Computed values

GGA-PBEsol predicts that hexagonal ZnZr6Sn (P-6m2) (remark: doubtful) has a phonon contribution to the basal-plane electrical resistivity at 300 K of 92.37 μΩ cm, an e-ph resistivity at 300 K (I ∥ c) of 57.77 μΩ cm, a λ of 0.234 and an electron MFP at 300 K of 6.314 nm. r2SCAN meta-GGA gives orthorhombic Al3AsSb2 (Imm2) (under an applied pressure of 6 GPa) a computed band gap of 1.17 eV.